Formula	System	Theory	Remark	Result
P42/nmc tetragonal ZrO$_{2}$, Mg on 3.12% of cation sites, compensating O vacancies on 1.56% of O sites	epitaxially strained to the (001) plane of the polar phase at -3% biaxial strain, in its own lowest-energy orientation, single Zr$_{31}$MgO$_{63}$ SQS	LDA	the same calculation in r2SCAN+rVV10 missed its lab check	energy relative to the polar o-phase (Pca2_1) film -40.0 meV per formula unit
GeH$_{4}$(ads) on clean Al(111)	molecular adsorption, coverage 0.91 nm⁻²	r²SCAN+rVV10	-	adsorbate-induced work-function shift, Δφ -0.09 eV
a-HfO$_{2}$ with a surface OH coverage of 6.7 per nm²	reaction O-H* + MoO2Cl2 → O-MoO2Cl* + HCl at a full inhibitor layer of (dimethylamino)trimethylsilane (bound by SiMe3(NMe2) + H* → SiC3H9* + C2H7N; 2.5 per nm²), less one molecule per cell,, lateral cell area: 1.19 nm²	optB88-vdW//r²SCAN+rVV10	not checked against measurements; one patch of a glass that a learned potential made	energy of the transition state with respect to the separated reactants -0.78 eV; activation barrier from the adsorbed state 0.69 eV; inhibitor-induced shift in transition-state energy (inhibited minus uninhibited surface, each at its best site) 0.19 eV; reaction energy to the adsorbed products, relative to the separated reactants -1.20 eV; reaction energy between isolated reactants and isolated products -0.72 eV
AlMe3 adsorbed on bare tetragonal SrTiO3(001), SrO-ended	molecular adsorption, coverage 0.83 nm⁻²	ωB97M-V//r²SCAN+rVV10	not checked against measurements; the real surface's reconstruction is left out	adsorption energy referenced to ½ (AlMe3)2 -2.74 eV